Calculated properties

With r²SCAN, we obtain for the (10-11) surface of EuGe2-type CaSi2 (space group P-3m1) a surface energy γ of 0.80 J m⁻².
With r2SCAN+rVV10, we obtain for the (211) surface of zinc-blende calcium telluride a surface energy γ of 0.57 J m⁻².